DFT results

| Crystal | Symmetry | System | Theory | Remark | Result |
|---|---|---|---|---|---|
| Pd4AuSn | C2/m | +1.5% uniaxial strain along [001] | r2SCAN | without LO-TO splitting | top optical phonon 195 cm-1 |
| ε-Ag3Sn | Pmmn | +1% biaxial strain parallel to (001) | WC | - | density of states within about 0.2 eV of the Fermi level 0.256 states/eV per atom |